DFT results

Calculations on an F atom (in FXe; bonded to Xe) of reacted XeF2 (split into FXe (on O) and F (on Zn)) on fluorinated wurtzite ZnO(10-10), with 11.9 F per nm² (coverage 0.75 per nm²) with r²SCAN on r²SCAN+rVV10 geometries (remark: the surface is metastable, as it has a lower form; other products may be lower; less sure, as electrons probably drifted into a level that the hole pulls down) yield a final-state Bader charge of F, including the core-hole charge of 0.04 e and a ΔN_Bader of the adsorbate (core-hole state minus ground state, overestimates charge transfer) of 0.53. With r²SCAN on r²SCAN+rVV10 geometries, we obtain for a surface F atom (bonded to 2 Hf, and to Hf of the adsorbate; 0.1 Å above the adsorbate-free surface's top heavy atom) beside intact adsorbed Hf(NMe2)4 on fluorinated monoclinic HfO2(001), with 7.6 bridging F per nm² (coverage 0.95 per nm²) (remark: one of several forms of this termination; the surface is metastable, as it has a lower form) a ground-state q_Bader(F) of -0.78 e and a final-state Bader charge of F, including the core-hole charge of -0.05 e. With r²SCAN, we obtain for Na(Ca)–V(F) in cubic CaF2 (calcium difluoride) (Fm-3m, no. 225) (charge 0, atom: F with 1 Na at 2.28 Å and 3 Ca at 2.30 Å, 2.3 Å from the defect) a F Bader charge q (ground state) of -0.84 e and a Bader charge difference Δq of F (defective minus pristine crystal) of 0.01 e. Calculations on F on O's site next to Y on Zr's site in HfZrO4 (Pc) (polar orthorhombic phase, Hf and Zr in alternate (001) planes, charge -2, on the O site with 2 Zr at 2.04 to 2.16 Å and 1 Hf at 2.13 Å, atom: F with 1 Hf at 2.10 Å, 1 Y at 2.19 Å, 1 Zr at 2.32 Å and 5 O at 2.46 to 2.69 Å, part of the defect) with r²SCAN yield a F Bader charge q (ground state) of -0.83 e.